non-crystalline Ga-Zn oxide of metal composition Ga:Zn = 5:1, O atom (bonded to 2 Ga and 1 Zn at 1.82 to 2.00 Å) (the lower in coupling of 2 such), defect-free, quenched sample 8; LAK on r2SCAN geometries (remark: such values missed their lab check; a learned potential made the glass); quadrupole coupling C_Q of ¹⁷O 4.88 MHz
non-crystalline Ga-Zn oxide of metal composition Ga:Zn = 2:1, O atom (bonded to 2 Ga and 1 Zn; 3.11 Å from the defect) at an O vacancy (charge 0; the missing O was bonded to 2 Ga and 1 Zn; nearest metals Ga at 1.7 Å, Zn at 1.7 Å, Ga at 2.4 Å, Ga at 3.2 Å and Ga at 3.5 Å); HSE06 on r2SCAN geometries (remark: such values missed their lab check; a learned potential made the glass); quadrupole coupling C_Q of ¹⁷O 6.24 MHz
underdense amorphous InGaZnO₄ of density 5.24 g/cm³, O atom (neighbours Zn at 1.92 Å (which has 4 O), In at 2.07 Å (4 O), In at 2.12 Å (4 O); 1.87 Å from the defect) at an O vacancy (charge +2; the missing O was bonded to 1 In, 1 Ga and 1 Zn; nearest metals Zn at 1.8 Å, In at 2.3 Å, Ga at 2.5 Å, Ga at 3.5 Å and In at 4.0 Å); LAK on r2SCAN geometries (remark: such values missed their lab check; a learned potential made the glass; includes a lasting rearrangement of the glass); quadrupole coupling C_Q of ¹⁷O 5.85 MHz; field-gradient asymmetry η 0.09
amorphous In-Ga-Zn-O (In:Ga:Zn = 1:1:4), O atom (bonded to 4 Zn; 2.98 Å from the defect) at an O vacancy with one H 3.8 Å away (charge -1; as H on metal; the missing O was bonded to 1 In, 1 Ga and 2 Zn; the metals nearest to the vacant site are Zn at 1.6 Å, In at 1.6 Å, Zn at 2.1 Å, Zn at 2.4 Å and Ga at 2.9 Å); DFT (r2SCAN) (remark: such values missed their lab check; a learned potential made the glass; it may ionize in a larger cell; metals trap two of the electrons, and in HSE06 such forms are almost never as stable as charge +1); quadrupole coupling C_Q of ¹⁷O -2.47 MHz; field-gradient asymmetry η 0.73
amorphous In-Ga-Zn-O (In:Ga:Zn = 4:1:1), O atom (bonded to 4 In at 2.08 to 2.32 Å), defect-free, quenched sample 6; LAK on r2SCAN geometries (remark: such values missed their lab check; a learned potential made the glass); quadrupole coupling C_Q of ¹⁷O 2.10 MHz
amorphous In-Ga-Zn-O (In:Ga:Zn = 3:1:2), O atom (bonded to 3 In and 1 Zn; 3.62 Å from the defect) at interstitial H (charge -1; as a hydroxyl; nearest metals Ga at 2.3 Å, In at 2.6 Å, In at 2.8 Å, In at 2.8 Å and Ga at 3.0 Å); LAK on r2SCAN geometries (remark: such values missed their lab check; a learned potential made the glass; it may ionize in a larger cell; metals trap two of the electrons, and in HSE06 such forms are almost never as stable as charge +1; the sign means little, as η is near 1); quadrupole coupling C_Q of ¹⁷O 1.14 MHz
amorphous In-Ga-Zn oxide (In:Ga:Zn = 5:1:6), O atom (bonded to 2 In and 2 Zn at 1.94 to 2.15 Å), defect-free, quenched sample 6; r2SCAN with semicore states (remark: such values missed their lab check; a learned potential made the glass); quadrupole coupling C_Q of ¹⁷O -3.26 MHz
amorphous In-Ga-Zn oxide (In:Ga:Zn = 3:1:1), O atom (bonded to 3 In and 1 Zn; 2.71 Å from the defect) at an O vacancy (charge 0; the missing O was bonded to 4 In; nearest metals In at 1.9 Å, In at 2.3 Å, In at 2.6 Å, In at 2.6 Å and In at 2.8 Å); HSE06 on r2SCAN geometries (remark: such values missed their lab check; a learned potential made the glass; it may ionize in a larger cell); quadrupole coupling C_Q of ¹⁷O 2.94 MHz
amorphous In-Ga-Zn-O (In:Ga:Zn = 2:3:1), O atom (bonded to 2 In and 1 Ga; 3.71 Å from the defect) at interstitial H (charge +1; as a hydroxyl; nearest metals Ga at 2.4 Å, In at 2.5 Å, Ga at 2.5 Å, Ga at 2.8 Å and Ga at 3.0 Å); DFT (r2SCAN) (remark: such values missed their lab check; a learned potential made the glass; includes a lasting rearrangement of the glass); quadrupole coupling C_Q of ¹⁷O 6.12 MHz; field-gradient asymmetry η 0.59
non-crystalline In-Ga oxide of metal composition In:Ga = 1:2, O atom (bonded to 1 In and 2 Ga; 3.83 Å from the defect) at interstitial H (charge +1; as a hydroxyl; nearest metals Ga at 2.4 Å, Ga at 2.5 Å, In at 3.0 Å, Ga at 3.2 Å and Ga at 3.3 Å); HSE06 on r2SCAN geometries (remark: such values missed their lab check; a learned potential made the glass; includes a lasting rearrangement of the glass); quadrupole coupling C_Q of ¹⁷O 5.40 MHz
amorphous In-Ga oxide (In:Ga = 1:1), O atom (bonded to 3 In and 1 Ga; 3.54 Å from the defect) at an O vacancy holding one H (charge -1; as H on metal; the missing O was bonded to 3 In and 1 Ga; nearest metals Ga at 1.5 Å, In at 2.4 Å, In at 2.4 Å, In at 2.5 Å and Ga at 3.6 Å); DFT (r2SCAN) (remark: such values missed their lab check; a learned potential made the glass; it may ionize in a larger cell; metals trap two of the electrons, and in HSE06 such forms are almost never as stable as charge +1); quadrupole coupling C_Q of ¹⁷O -1.84 MHz; field-gradient asymmetry η 0.67
non-crystalline In-Zn oxide of metal composition In:Zn = 5:1, O atom (bonded to 4 In; 2.79 Å from the defect) at an O vacancy holding two H (charge 0; as two H on metals; the missing O was bonded to 2 In and 1 Zn; nearest metals Zn at 1.9 Å, In at 2.2 Å, In at 2.4 Å, Zn at 3.2 Å and In at 3.4 Å); DFT (r2SCAN) (remark: such values missed their lab check; a learned potential made the glass; the structure isn't a minimum in HSE06); quadrupole coupling C_Q of ¹⁷O 2.22 MHz; field-gradient asymmetry η 0.61
amorphous In-Ga-Zn-O (In:Ga:Zn = 1:1:2), O atom (bonded to 1 In and 2 Zn; 3.07 Å from the defect) at an O vacancy (charge +2; the missing O was bonded to 2 In and 2 Zn; nearest metals Zn at 2.3 Å, In at 2.3 Å, In at 2.3 Å, Zn at 2.8 Å and Zn at 3.2 Å); DFT (r2SCAN) (remark: such values missed their lab check; a learned potential made the glass); quadrupole coupling C_Q of ¹⁷O 5.50 MHz; field-gradient asymmetry η 0.53
non-crystalline In-Ga oxide of metal composition In:Ga = 1:5, O atom (bonded to 3 Ga; 3.26 Å from the defect) at an O vacancy (charge 0; the missing O was bonded to 3 Ga; nearest metals Ga at 1.5 Å, Ga at 1.6 Å, Ga at 2.1 Å, Ga at 3.3 Å and Ga at 3.4 Å); HSE06 on r2SCAN geometries (remark: such values missed their lab check; a learned potential made the glass); quadrupole coupling C_Q of ¹⁷O 5.29 MHz
amorphous In-Ga-Zn oxide (In:Ga:Zn = 1:2:1), O atom (bonded to 1 In, 1 Ga and 1 Zn; 2.72 Å from the defect) at interstitial H (charge -1; as H on metal; nearest metals Ga at 1.6 Å, Zn at 2.2 Å, Zn at 2.6 Å, Ga at 3.1 Å and Ga at 3.2 Å); LAK on r2SCAN geometries (remark: such values missed their lab check; a learned potential made the glass; usually not the lowest form at this charge; includes a lasting rearrangement of the glass); quadrupole coupling C_Q of ¹⁷O 5.16 MHz
amorphous In-Ga oxide (In:Ga = 2:1), O atom (bonded to 3 In and 1 Ga; 2.38 Å from the defect) at an O vacancy holding one H (charge +1; as H on metal; the missing O was bonded to 2 In and 1 Ga; nearest metals Ga at 2.0 Å, In at 2.1 Å, In at 2.2 Å, In at 3.4 Å and In at 3.6 Å); LAK on r2SCAN geometries (remark: such values missed their lab check; a learned potential made the glass; includes a lasting rearrangement of the glass); quadrupole coupling C_Q of ¹⁷O 1.69 MHz
non-crystalline In-Ga oxide of metal composition In:Ga = 3:1, O atom (bonded to 3 In; 3.34 Å from the defect) at interstitial H (charge -1; as a hydroxyl; nearest metals In at 2.4 Å, In at 2.6 Å, In at 2.8 Å, In at 2.8 Å and In at 3.5 Å); HSE06 on r2SCAN geometries (remark: such values missed their lab check; a learned potential made the glass; it may ionize in a larger cell; metals trap two of the electrons, and in HSE06 such forms are almost never as stable as charge +1; includes a lasting rearrangement of the glass); quadrupole coupling C_Q of ¹⁷O 5.47 MHz
amorphous In-Ga-Zn-O (In:Ga:Zn = 2:1:3), O atom (neighbours Ga at 1.93 Å (which has 4 O), In at 2.08 Å (5 O), In at 2.23 Å (6 O); 1.95 Å from the defect) at an O vacancy (charge +2; the missing O was bonded to 3 In and 1 Zn; nearest metals In at 2.1 Å, In at 2.4 Å, In at 2.7 Å, Zn at 2.8 Å and Zn at 3.4 Å); HSE06 on r2SCAN geometries (remark: such values missed their lab check; a learned potential made the glass; includes a lasting rearrangement of the glass); quadrupole coupling C_Q of ¹⁷O 5.31 MHz; field-gradient asymmetry η 0.84
amorphous-phase In₂O₃, O atom (bonded to 3 In; 3.06 Å from the defect) at an O vacancy (charge +2; the missing O was bonded to 4 In; nearest metals In at 2.5 Å, In at 2.5 Å, In at 2.5 Å, In at 2.7 Å and In at 3.5 Å); LAK on r2SCAN geometries (remark: such values missed their lab check; a learned potential made the glass); quadrupole coupling C_Q of ¹⁷O 5.36 MHz
non-crystalline Ga-Zn oxide of metal composition Ga:Zn = 1:2, O atom (bonded to 1 Ga and 3 Zn at 1.84 to 2.14 Å), defect-free, quenched sample 4; r2SCAN with semicore states (remark: such values missed their lab check; a learned potential made the glass); quadrupole coupling C_Q of ¹⁷O -1.56 MHz
amorphous In-Zn oxide (In:Zn = 2:1), O atom (bonded to 3 In and 1 Zn; 3.34 Å from the defect) at interstitial H (charge -1; as a hydroxyl; nearest metals In at 2.6 Å, In at 2.8 Å, In at 2.8 Å, In at 2.8 Å and In at 3.2 Å); HSE06 on r2SCAN geometries (remark: such values missed their lab check; a learned potential made the glass; it may ionize in a larger cell; metals trap two of the electrons, and in HSE06 such forms are almost never as stable as charge +1; includes a lasting rearrangement of the glass); quadrupole coupling C_Q of ¹⁷O -2.19 MHz
amorphous In-Ga-Zn-O (In:Ga:Zn = 1:3:2), O atom (bonded to 1 In, 1 Ga and 1 Zn; 3.26 Å from the defect) at an O vacancy holding two H (charge 0; as two H on metals; the missing O was bonded to 2 Ga and 2 Zn; nearest metals Zn at 1.9 Å, Ga at 2.0 Å, Ga at 2.1 Å, Zn at 2.4 Å and Zn at 3.4 Å); HSE06 on r2SCAN geometries (remark: such values missed their lab check; a learned potential made the glass); quadrupole coupling C_Q of ¹⁷O 6.88 MHz
amorphous Ga2O3, O atom (bonded to 3 Ga; 2.97 Å from the defect) at an O vacancy (charge +2; the missing O was bonded to 3 Ga; nearest metals Ga at 2.4 Å, Ga at 2.7 Å, Ga at 2.8 Å, Ga at 3.0 Å and Ga at 3.0 Å); LAK on r2SCAN geometries (remark: such values missed their lab check; a learned potential made the glass); quadrupole coupling C_Q of ¹⁷O 5.61 MHz
amorphous In-Ga-Zn-O (In:Ga:Zn = 1:4:1), O atom (bonded to 1 In, 1 Ga and 1 Zn at 1.82 to 2.11 Å), defect-free, quenched sample 5; r2SCAN with semicore states (remark: such values missed their lab check; a learned potential made the glass); quadrupole coupling C_Q of ¹⁷O 5.33 MHz
amorphous In-Ga-Zn oxide (In:Ga:Zn = 3:2:1), O atom (bonded to 1 In and 2 Ga; to 2 In and 2 Ga without the defect; 2.66 Å from the defect) at an O vacancy (charge +2; the missing O was bonded to 1 In, 2 Ga and 1 Zn; nearest metals In at 2.3 Å, Ga at 2.3 Å, Ga at 2.4 Å, Zn at 2.9 Å and Ga at 3.0 Å); HSE06 on r2SCAN geometries (remark: such values missed their lab check; a learned potential made the glass); quadrupole coupling C_Q of ¹⁷O 4.54 MHz
non-crystalline Ga-Zn oxide of metal composition Ga:Zn = 1:1, O atom (bonded to 2 Ga and 1 Zn; 2.77 Å from the defect) at an O vacancy holding two H (charge 0; as two H on metals; the missing O was bonded to 2 Ga and 1 Zn; nearest metals Ga at 1.8 Å, Zn at 2.0 Å, Zn at 3.0 Å, Zn at 3.1 Å and Ga at 3.2 Å); LAK on r2SCAN geometries (remark: such values missed their lab check; a learned potential made the glass; includes a lasting rearrangement of the glass); quadrupole coupling C_Q of ¹⁷O 4.71 MHz
non-crystalline In-Zn oxide of metal composition In:Zn = 1:5, O atom (bonded to 1 In and 3 Zn; 3.47 Å from the defect) at interstitial H (charge +1; as a hydroxyl; nearest metals Zn at 2.4 Å, Zn at 2.4 Å, Zn at 2.5 Å, Zn at 2.6 Å and Zn at 2.7 Å); DFT (r2SCAN) (remark: such values missed their lab check; a learned potential made the glass; includes a lasting rearrangement of the glass); quadrupole coupling C_Q of ¹⁷O -3.06 MHz; field-gradient asymmetry η 0.72
amorphous In-Ga-Zn-O (In:Ga:Zn = 1:3:6), O atom (bonded to 1 Ga and 2 Zn; 2.85 Å from the defect) at an O vacancy with one H 2.9 Å away (charge -1; as H on metal; the missing O was bonded to 1 Ga and 2 Zn; the metals nearest to the vacant site are Ga at 1.5 Å, Zn at 1.7 Å, Zn at 1.8 Å, Zn at 2.7 Å and Ga at 3.3 Å); LAK on r2SCAN geometries (remark: such values missed their lab check; a learned potential made the glass; metals trap two of the electrons, and in HSE06 such forms are almost never as stable as charge +1); quadrupole coupling C_Q of ¹⁷O 3.92 MHz
non-crystalline Ga-Zn oxide of metal composition Ga:Zn = 1:5, O atom (bonded to 1 Ga and 2 Zn at 1.85 to 1.93 Å), defect-free, quenched sample 4; r2SCAN with semicore states (remark: such values missed their lab check; a learned potential made the glass); quadrupole coupling C_Q of ¹⁷O 4.31 MHz
amorphous In-Zn oxide (In:Zn = 1:3), O atom (bonded to 1 In and 3 Zn; 3.02 Å from the defect) at an O vacancy (charge 0; the missing O was bonded to 1 In and 3 Zn; nearest metals Zn at 1.6 Å, Zn at 1.8 Å, Zn at 1.8 Å, In at 2.6 Å and Zn at 3.1 Å); LAK on r2SCAN geometries (remark: such values missed their lab check; a learned potential made the glass); quadrupole coupling C_Q of ¹⁷O 2.47 MHz
amorphous In-Ga-Zn oxide (In:Ga:Zn = 10:1:1), O atom (bonded to 2 In and 1 Ga; 3.23 Å from the defect) at an O vacancy holding two H (charge 0; as two H on metals; the missing O was bonded to 2 Ga and 1 Zn; nearest metals Ga at 1.6 Å, Ga at 2.1 Å, Zn at 2.1 Å, Ga at 3.2 Å and In at 3.5 Å); HSE06 on r2SCAN geometries (remark: such values missed their lab check; a learned potential made the glass; includes a lasting rearrangement of the glass); quadrupole coupling C_Q of ¹⁷O 5.26 MHz
non-crystalline In-Zn oxide of metal composition In:Zn = 1:2, O atom (bonded to 1 In and 2 Zn; 2.96 Å from the defect) at an O vacancy holding one H (charge +1; as H on metal; the missing O was bonded to 2 In and 2 Zn; nearest metals Zn at 1.9 Å, In at 2.3 Å, Zn at 2.6 Å, In at 2.7 Å and Zn at 3.1 Å); DFT (r2SCAN) (remark: such values missed their lab check; a learned potential made the glass); quadrupole coupling C_Q of ¹⁷O 3.42 MHz; field-gradient asymmetry η 0.47